DFT results

| Compound | Space group | Case | Functional | Remark | Result |
|---|---|---|---|---|---|
| monoclinic InGaZnO4 (IGZO) | P2/m | Zn antisite on the Ga site paired with Li at the Zn position (Zn_Ga–Li_Zn), cation-ordered structure, lowest-energy configuration for each charge state | DD-r2SCAN | the supercell may bias an open shell's anisotropy; not checked against measurements | gradient of formation energy against tensile biaxial strain, (001) plane, charge -1, p-type limit (E_F at VBM) -39 meV/%; slope of defect formation energy vs. tensile strain, uniaxial stress along [100], charge -1, Fermi level at the valence band edge -5 meV/% |
| model SiOCH: methylated a-SiO2, 2.8 Si-CH3 nm⁻², 1.4 OH nm⁻² | - | reaction O-H* + MoO2Cl2 → O-MoO2Cl* + HCl at a full inhibitor layer of bis(dimethylamino)dimethylsilane (bound by SiMe2(NMe2)2 + H* → SiC4H12N* + C2H7N; 0.7 per nm²), in-plane cell area 1.45 nm² | r2SCAN+rVV10 | one patch of a glass that a learned potential made; the slab may have a lower form | QTAIM charge of the reacting O atom at the transition state -1.43 e; QTAIM charge of the reacting H atom at the transition state 0.50 e; QTAIM charge of the reacting Mo atom at the transition state 2.55 e; QTAIM charge of the reacting Cl atom at the transition state -0.52 e |
| SiH4 adsorbed on F-precovered Mo(110) with 10.7 F atoms per nm² | - | slab cell with a surface area of 1.12 nm² | r2SCAN+rVV10//rev-vdW-DF2 | the same calculation in rev-vdW-DF2 missed its lab check on clean surfaces; the layer rearranges into a higher form than its reference, and a lower one may exist; an adsorbed state may be short-lived; it may split as it lands; the layer has a lower arrangement that the search missed | adsorbate binding energy (negative = attractive) -1.61 eV; change in adsorbate binding energy from the clean surface (positive = weakened, negative = strengthened) 1.18 eV |
| a 3-atom Cu cluster on bare C54-TiSi2(001) | - | lowest form found, including any reaction with the surface | r2SCAN+rVV10 | may include a change of the surface itself; it reacts with the surface, and a lower structure may well be missing; the thin slab distorts; the surface is metastable, as it has a lower form | shortest Cu-Cu distance in the cluster 2.37 angstrom; closest contact with a surface Si atom 2.23 angstrom; Bader charge transfer from the cluster to the support (positive when the cluster loses electrons) -1.29 e; cluster net spin magnetic moment from Hirshfeld analysis 0.0 μB; cluster/support interaction energy with the isolated cluster kept at its adsorbed geometry (positive for attraction) 8.80 eV |
| freestanding (101)-oriented HfO2 thin film 8 cation layers thick, cut from the ferroelectric orthorhombic Pca2_1 phase | - | polar direction c, strained +1.5% along both in-plane directions, compensating ions added per 37 Å² cell: 1 OH⁻ on the positive side, 1 H⁺ on the negative side | one-shot HSE06 on r2SCAN+rVV10 orbitals and geometries | not checked against measurements | γ_surf (mean of both faces, relative to the equally strained crystal and free H2O at 0 K) 1.24 J m⁻²; energy relative to the bulk monoclinic (P21/c) phase without strain and free H2O at 0 K 451.0 meV per cation; E_bulk(parent crystal, same strain) − E_bulk(monoclinic P21/c, unstrained) 87.4 meV per cation; adsorption energy ΔE_ads of H2O on the bare slab, normalized per pair of surface charges added (negative if stabilizing) -2.806 eV |
| gaseous (SiMe2O)3⁺ | - | doublet, cation of: hexamethylcyclotrisiloxane | ωB97X-D3(BJ) | - | shortest C–H bond distance 1.096 angstrom; maximum C–H bond length 1.104 angstrom; shortest Si–C bond distance 1.834 angstrom; maximum Si–C bond length 2.183 angstrom; shortest Si–O bond distance 1.591 angstrom; maximum Si–O bond length 1.710 angstrom |
| (100) surface of δ-ZnCl2 | - | reaction Zn* + 2 Cl* + TMEDA(g) → Zn vacancy + ZnCl2(TMEDA)(g) (TMEDA = tetramethylethylenediamine) at a top Zn atom (originally bonded to 4 Cl), 1.82 nm² slab cell | RPBE//r2SCAN+rVV10 | not checked against measurements | overall reaction energy, normalized per atom removed 0.15 eV |
| amorphous phosphosilicate with a 1:8 phosphorus-to-silicon atom ratio (represented by Si32P4O74) | - | reaction Si-O + HCl → Si-Cl + H-O of one molecule with one Si-O bond, at one 1.63 Å bond picked for a low product, with the attacked Si bonded to 4 O, and the leaving O to 2 Si at an angle of 137° to the bond, in the product | r2SCAN+rVV10 | the glass is a bond-switching model | Bader charge on Si at the site of attack 3.20 e; Bader effective charge of the departing O atom -1.47 e; Bader charge of the molecule-derived Cl -0.75 e; QTAIM charge of the transferred H atom 0.66 e |
| a-Al2O3 with an OH site density of 7.2 sites/nm² | - | tetrakis(dimethylamido)hafnium adsorbed on a full inhibitor layer of (dimethylamino)trimethylsilane (bound by SiMe3(NMe2) + H* → SiC3H9* + C2H7N; 2.7 per nm²), in-plane cell area 1.11 nm² | optB88-vdW//r2SCAN+rVV10 | not checked against measurements; one patch of a glass that a learned potential made; the slab has a lower form | molecular adsorption energy (negative if bound) -1.06 eV |
| the reaction Ru(CH2CHCHCH2)(PhEt)* + O* → Ru(cyclo[C(CHCH3)CHCHCHCHCH])(CH2CHCHCH2)* + OH* on Ru(0001) | - | PhEt: ethylbenzene | RPBE//rev-vdW-DF2 | the barrier may be too low, as DFT didn't follow the whole path | activation barrier with respect to the separately adsorbed reactants 1.41 eV |
| amorphous In-Ga-O with In:Ga = 1:1 | - | O atom (bonded to 1 In and 2 Ga; 3.59 Å from the defect) at interstitial H (charge -1; as a hydroxyl; nearest metals Ga at 2.4 Å, In at 2.6 Å, Ga at 2.9 Å, Ga at 3.0 Å and Ga at 3.1 Å) | DFT (r2SCAN) | such values missed their lab check; a learned potential made the glass; metals trap two of the electrons, and in HSE06 such forms are almost never as stable as charge +1; includes a lasting rearrangement of the glass | ¹⁷O quadrupole coupling C_Q (eQV_zz/h) 3.68 MHz; EFG asymmetry parameter η 0.58 |
| hydrogen-terminated silicon (111) with one Si-H bond per top-layer atom | - | etch step (*Si)Si(OH)3 + H2O(g) + H2O(g) → *SiH + H2O(g) + Si(OH)4(g) (H2O breaking the last Si-Si back bond, with a second H2O as the proton's relay; once the site has reacted with 2 H2O), A_cell = 1.15 nm² | HSE06-D3(BJ)//r2SCAN+rVV10 | not checked against measurements; may include the relief of strain in an etched pit | ΣE(isolated products) − ΣE(isolated reactants) -1.22 eV; relative energy of the adsorbed product state (separated reactants = 0) -2.03 eV; desorption energy E_des of both gas-phase products 0.82 eV |